{"compound": "a-In–Ga–Zn–O with cation ratio In:Ga:Zn = 1:2:1", "system": "In atom (bonded to 5 O at 2.04 to 2.20 Å), defect-free, quenched sample 8", "method": "LAK on r2SCAN geometries", "remark": "such values missed their lab check, which had only other elements; a learned potential made the glass", "quadrupole coupling C_Q of ¹¹⁵In [MHz]": -289}
{"compound": "a-In-Zn-O (cation ratio In:Zn = 2:1)", "system": "In atom (bonded to 6 O; 3.93 Å from the defect) at an O vacancy holding two H (charge 0; as two H on metals; the missing O was bonded to 2 In and 2 Zn; nearest metals Zn at 2.1 Å, In at 2.3 Å, In at 2.5 Å, In at 3.0 Å and Zn at 3.3 Å)", "method": "HSE06 on r2SCAN geometries", "remark": "such values missed their lab check, which had only other elements; a learned potential made the glass; includes a lasting rearrangement of the glass", "quadrupole coupling C_Q of ¹¹⁵In [MHz]": 145}
{"compound": "a-In–Ga–Zn–O with cation ratio In:Ga:Zn = 3:2:1", "system": "In atom (bonded to 6 O; 2.70 Å from the defect) at interstitial H (charge +1; as a hydroxyl; nearest metals Ga at 2.3 Å, Zn at 2.5 Å, Ga at 2.7 Å, In at 2.7 Å and Ga at 3.0 Å)", "method": "LAK on r2SCAN geometries", "remark": "such values missed their lab check, which had only other elements; a learned potential made the glass", "quadrupole coupling C_Q of ¹¹⁵In [MHz]": -293}
{"compound": "a-In-Zn-O (cation ratio In:Zn = 1:2)", "system": "In atom (bonded to 6 O; 3.24 Å from the defect) at interstitial H (charge -1; as a hydroxyl; nearest metals Zn at 2.4 Å, In at 2.5 Å, Zn at 2.6 Å, In at 2.7 Å and Zn at 2.7 Å)", "method": "r²SCAN", "remark": "such values missed their lab check, which had only other elements; a learned potential made the glass; it may ionize in a larger cell; metals trap two of the electrons, and in HSE06 such forms are almost never as stable as charge +1", "quadrupole coupling C_Q of ¹¹⁵In [MHz]": -229, "field-gradient asymmetry η": 0.63}
{"compound": "amorphous In-Ga-Zn oxide (In:Ga:Zn = 2:1:3)", "system": "In atom (bonded to 6 O; to 5 O without the defect; 3.88 Å from the defect) at interstitial H (charge -1; as H on metal; nearest metals Zn at 1.7 Å, Zn at 1.7 Å, Zn at 2.5 Å, Zn at 2.7 Å and In at 3.0 Å)", "method": "LAK on r2SCAN geometries", "remark": "such values missed their lab check, which had only other elements; a learned potential made the glass; usually not the lowest form at this charge; includes a lasting rearrangement of the glass; the sign means little, as η is near 1", "quadrupole coupling C_Q of ¹¹⁵In [MHz]": -159}
{"compound": "a-In–Ga–Zn–O with cation ratio In:Ga:Zn = 1:4:1", "system": "In atom (bonded to 6 O; 3.84 Å from the defect) at an O vacancy with one H 2.5 Å away (charge +1; as H on metal; the missing O was bonded to 3 Ga; the metals nearest to the vacant site are Ga at 1.8 Å, Ga at 2.2 Å, Ga at 2.3 Å, Zn at 2.8 Å and Ga at 3.1 Å)", "method": "HSE06 on r2SCAN geometries", "remark": "such values missed their lab check, which had only other elements; a learned potential made the glass", "quadrupole coupling C_Q of ¹¹⁵In [MHz]": -132}
{"compound": "a-In-Zn-O (cation ratio In:Zn = 5:1)", "system": "In atom (bonded to 6 O; 3.26 Å from the defect) at interstitial H (charge -1; as a hydroxyl; nearest metals Zn at 2.5 Å, In at 2.6 Å, In at 2.9 Å, In at 2.9 Å and In at 3.0 Å)", "method": "r²SCAN", "remark": "such values missed their lab check, which had only other elements; a learned potential made the glass; it may ionize in a larger cell; metals trap two of the electrons, and in HSE06 such forms are almost never as stable as charge +1", "quadrupole coupling C_Q of ¹¹⁵In [MHz]": -291, "field-gradient asymmetry η": 0.49}
{"compound": "amorphous In-Ga oxide (In:Ga = 3:1)", "system": "In atom (bonded to 5 O; 2.85 Å from the defect) at interstitial H (charge -1; as a hydroxyl; nearest metals In at 2.5 Å, Ga at 2.7 Å, In at 2.8 Å, In at 2.8 Å and In at 3.1 Å)", "method": "r²SCAN", "remark": "such values missed their lab check, which had only other elements; a learned potential made the glass; metals trap two of the electrons, and in HSE06 such forms are almost never as stable as charge +1", "quadrupole coupling C_Q of ¹¹⁵In [MHz]": -256, "field-gradient asymmetry η": 0.88}
{"compound": "a-In–Ga–Zn–O with cation ratio In:Ga:Zn = 4:1:1", "system": "In atom (bonded to 6 O at 2.05 to 2.46 Å), defect-free, quenched sample 6", "method": "r2SCAN with semicore states", "remark": "such values missed their lab check, which had only other elements; a learned potential made the glass", "quadrupole coupling C_Q of ¹¹⁵In [MHz]": 221}
{"compound": "amorphous form of In2O3", "system": "In atom (bonded to 5 O; to 6 O without the defect; 2.18 Å from the defect) at an O vacancy (charge 0; the missing O was bonded to 4 In; nearest metals In at 1.8 Å, In at 1.9 Å, In at 2.2 Å, In at 2.9 Å and In at 3.5 Å)", "method": "HSE06 on r2SCAN geometries", "remark": "such values missed their lab check, which had only other elements; a learned potential made the glass; it may ionize in a larger cell", "quadrupole coupling C_Q of ¹¹⁵In [MHz]": -210}
{"compound": "a-In-Ga-O (cation ratio In:Ga = 1:5)", "system": "In atom (bonded to 6 O; 3.47 Å from the defect) at interstitial H (charge -1; as a hydroxyl; nearest metals Ga at 2.6 Å, Ga at 2.7 Å, Ga at 2.8 Å, Ga at 2.9 Å and Ga at 3.0 Å)", "method": "HSE06 on r2SCAN geometries", "remark": "such values missed their lab check, which had only other elements; a learned potential made the glass; metals trap two of the electrons, and in HSE06 such forms are almost never as stable as charge +1; includes a lasting rearrangement of the glass", "quadrupole coupling C_Q of ¹¹⁵In [MHz]": -186}
{"compound": "a-In-Ga-O (cation ratio In:Ga = 1:1)", "system": "In atom (bonded to 5 O at 2.07 to 2.25 Å) (the lower in coupling of 2 such), defect-free, quenched sample 8", "method": "r2SCAN with semicore states", "remark": "such values missed their lab check, which had only other elements; a learned potential made the glass; the sign means little, as η is near 1", "quadrupole coupling C_Q of ¹¹⁵In [MHz]": -291}